Calculated properties

formula  symmetry  case  functional  remark  result
4H-CSi  -  F-Al pair (F_C–Al_Si), 4H polytype, charge +1, spin 1/2, on the hexagonal site of Si and the quasi-cubic site of C, about Cs symmetry, nucleus: Si with 4 C at 1.88 to 1.92 Å, 2.91 Å from the atom with the most spin, mean of 2 alike  PBEsol on HSE06 geometries  this charge is never the stable one  net unpaired spin inside the atomic Voronoi polyhedron 0.011 electrons
HfO4Zr  No. 7  Y-La pair (Y_Hf–La_Zr), polar orthorhombic phase, Hf and Zr in alternate (001) planes, charge -1, spin 1/2, about C1 symmetry, nucleus: Zr with 7 O at 2.03 to 2.31 Å, 2.13 Å from the atom with the most spin  HSE06 hybrid DFT  this charge is never the stable one  net unpaired spin inside the atomic Voronoi polyhedron -0.013 electrons; net s-electron spin within the atom's projector augmented-wave sphere -0.003 electrons; d-projected spin magnetization within the atom's PAW sphere -0.010 electrons
rutile O2Ti  No. 136  substitutional Co on the Ti site (Co_Ti), charge -1, spin 2, about D2h symmetry, nucleus: O with 3 Ti at 1.94 to 1.99 Å, 4.5 Å from the atom with the most spin, mean of 2 alike  r2SCAN on HSE06 geometries  the ground state is unsure  net unpaired spin inside the atomic Voronoi polyhedron 0.005 electrons
ferroelectric orthorhombic HfO2  -  Zr-Si pair (Zr_Hf–Si_Hf), charge +1, spin 1/2, about C1 symmetry, nucleus: Hf with 7 O at 2.01 to 2.48 Å, 2.48 Å from the atom with the most spin  r2SCAN on HSE06 geometries  the electron may be partly the host's own  net unpaired spin inside the atomic Voronoi polyhedron -0.004 electrons
ZB AsGa  -  S-Ga pair (S_As–Ga_As), charge +1, spin 1, about Cs symmetry, nucleus: Ga with 3 As at 2.43 to 2.47 Å and 1 Ga at 2.52 Å, 2.52 Å from the atom with the most spin, mean of 2 alike  HSE06 hybrid DFT  the ground state is unsure  net unpaired spin inside the atomic Voronoi polyhedron 0.191 electrons; net s-electron spin within the atom's projector augmented-wave sphere 0.020 electrons; l = 1 component of the spin population in the atom's PAW sphere 0.140 electrons; d-projected spin magnetization within the atom's PAW sphere 0.017 electrons
wurtzite ZnO  P63mc  Ag on Zn's site next to a vacancy of Zn, charge 0, spin 1/2, about Cs symmetry, nucleus: Ag with 4 O at 1.89 to 2.29 Å, part of the defect, 4.58 Å from the atom with the most spin  DD-PBE0 on HSE06 geometries  -  net unpaired spin inside the atomic Voronoi polyhedron 0.000 electrons
rutile O2Sn  -  Sb-N pair (Sb_Sn–N_O), charge +1, spin 1/2, about Cs symmetry, nucleus: Sn with 5 O at 2.02 to 2.07 Å and 1 N at 2.14 Å, 2.14 Å from the atom with the most spin  HSE06 hybrid DFT  -  net unpaired spin inside the atomic Voronoi polyhedron -0.005 electrons; net s-electron spin within the atom's projector augmented-wave sphere -0.005 electrons; l = 1 component of the spin population in the atom's PAW sphere -0.008 electrons; f-orbital spin population in the atom's PAW sphere 0.003 electrons
baddeleyite (O2Zr)  -  vacancy-La pair (V_O–La_Zr), charge -2, spin 1/2, on the O site with 3 Zr at a mean 2.09 Å, about C1 symmetry, nucleus: Zr with 7 O at 2.11 to 2.26 Å, 3.27 Å from the atom with the most spin  DD-PBE0 on HSE06 geometries  -  net unpaired spin inside the atomic Voronoi polyhedron 0.150 electrons
cubic O3Y2  No. 206  substitutional Bi on the Y site (Bi_Y), charge -3, spin 1/2, on the Y site with 6 O at a mean 2.28 Å, about C1 symmetry, nucleus: Bi with 2 O at 2.36 to 2.41 Å, part of the defect and with the most spin  PBEsol on HSE06 geometries  this charge is never the stable one  net unpaired spin inside the atomic Voronoi polyhedron 0.438 electrons
β-Ga2O3  No. 12  Zn-Li pair (Zn_Ga–Li_Ga), charge 0, spin 1/2, on the Ga site with 4 O at a mean 1.84 Å and the Ga site with 4 O at a mean 1.84 Å, about C1 symmetry, nucleus: Ga with 6 O at 1.96 to 2.09 Å, 3.28 Å from the atom with the most spin  r2SCAN on HSE06 geometries  -  net unpaired spin inside the atomic Voronoi polyhedron -0.002 electrons
zinc-blende InP  F-43m  In on P's site, charge +1, spin 3/2, about Td symmetry, nucleus: P with 4 In at 2.54 to 2.56 Å, 4.24 Å from the atom with the most spin, mean of 12 alike  PBEsol on HSE06 geometries  -  net unpaired spin inside the atomic Voronoi polyhedron 0.066 electrons
B1 MgO  -  Ti-B pair (Ti_Mg–B_Mg), charge -1, spin 1, about Cs symmetry, nucleus: B with 1 O at 1.35 Å, 1 Ti at 2.17 Å and 2 Mg at 2.51 Å, part of the defect, 2.17 Å from the atom with the most spin  r2SCAN on HSE06 geometries  -  net unpaired spin inside the atomic Voronoi polyhedron 0.436 electrons
sinoite (N2OSi2)  -  P-C pair (P_Si–C_N), charge -1, spin 1/2, about C1 symmetry, nucleus: P with 1 C at 1.71 Å, 1 O at 1.74 Å and 2 N at 1.74 to 1.86 Å, part of the defect and with the most spin  HSE06 hybrid DFT  this charge is never the stable one  net unpaired spin inside the atomic Voronoi polyhedron 0.454 electrons; net s-electron spin within the atom's projector augmented-wave sphere 0.141 electrons; l = 1 component of the spin population in the atom's PAW sphere 0.166 electrons; d-projected spin magnetization within the atom's PAW sphere 0.025 electrons
beta-Si3N4  P63/m  Cd on Si's site, charge -1, spin 1/2, about Cs symmetry, nucleus: Si with 4 N at 1.64 to 1.77 Å, 3.61 Å from the atom with the most spin, mean of 2 alike  r2SCAN on HSE06 geometries  -  net unpaired spin inside the atomic Voronoi polyhedron 0.001 electrons
alpha-Al2O3  -  Si-Cl pair (Si_Al–Cl_O), charge +1, spin 1/2, about C1 symmetry, nucleus: Cl with 3 Al at 2.12 to 2.23 Å and 1 Si at 2.38 Å, part of the defect, 2.38 Å from the atom with the most spin  r2SCAN on HSE06 geometries  this charge is never the stable one  net unpaired spin inside the atomic Voronoi polyhedron 0.105 electrons
diamond cubic Si  -  In-Au pair (In_Si–Au_Si), charge +1, spin 1/2, about Cs symmetry, nucleus: Si with 3 Si at 2.34 to 2.35 Å and 1 Au at 2.40 Å, with the most spin  HSE06 hybrid DFT  -  net unpaired spin inside the atomic Voronoi polyhedron 0.209 electrons; net s-electron spin within the atom's projector augmented-wave sphere 0.008 electrons; l = 1 component of the spin population in the atom's PAW sphere 0.086 electrons; d-projected spin magnetization within the atom's PAW sphere 0.001 electrons
wurtzite AlN  P63mc  C on N's site next to Si on Al's site, charge +1, spin 1/2, about Cs symmetry, nucleus: Al with 4 N at 1.88 to 1.94 Å, 2.95 Å from the atom with the most spin  HSE06 hybrid DFT  -  net unpaired spin inside the atomic Voronoi polyhedron 0.000 electrons; net s-electron spin within the atom's projector augmented-wave sphere 0.001 electrons; l = 1 component of the spin population in the atom's PAW sphere -0.002 electrons
zinc-blende GaP  -  vacancy-Mg pair (V_P–Mg_Ga), charge -3, spin 1/2, about Cs symmetry, nucleus: Ga with 4 P at 2.35 to 2.38 Å, 4.17 Å from the atom with the most spin, mean of 2 alike  HSE06 hybrid DFT  -  net unpaired spin inside the atomic Voronoi polyhedron 0.026 electrons; net s-electron spin within the atom's projector augmented-wave sphere 0.008 electrons; l = 1 component of the spin population in the atom's PAW sphere 0.013 electrons; d-projected spin magnetization within the atom's PAW sphere 0.004 electrons
wurtzite GaN  -  Sc-B pair (Sc_Ga–B_Ga), charge +1, spin 1/2, about Cs symmetry, nucleus: Sc with 4 N at 2.05 to 2.16 Å, part of the defect, 3.17 Å from the atom with the most spin  HSE06 hybrid DFT  -  net unpaired spin inside the atomic Voronoi polyhedron -0.001 electrons; d-projected spin magnetization within the atom's PAW sphere -0.001 electrons
hexagonal La2O3  P-3m1  Y on La's site next to a vacancy of O, charge -1, spin 1/2, on the O site with 6 La at a mean 2.73 Å, about C1 symmetry, nucleus: La with 7 O at 2.37 to 2.91 Å, 3.73 Å from the atom with the most spin  PBEsol on HSE06 geometries  this charge is never the stable one; the defect's images may have set the spin's place  net unpaired spin inside the atomic Voronoi polyhedron 0.073 electrons
cubic In2O3  -  Mg-Mg pair (Mg_In–Mg_In), charge -1, spin 1/2, on the In site with 6 O at a mean 2.18 Å and the In site with 6 O at a mean 2.19 Å, about C1 symmetry, nucleus: Mg with 6 O at 2.10 to 2.18 Å, part of the defect, 2.1 Å from the atom with the most spin  DD-PBE0 on HSE06 geometries  this charge is never the stable one  net unpaired spin inside the atomic Voronoi polyhedron -0.007 electrons
GaInO4Zn  No. 10  interstitial N (N_i), Ga and Zn ordered in rows, charge 0, spin 1/2, about Cs symmetry, nucleus: O with 1 N at 1.34 Å and 2 In at 2.15 Å, 1.34 Å from the atom with the most spin  r2SCAN on HSE06 geometries  -  net unpaired spin inside the atomic Voronoi polyhedron 0.186 electrons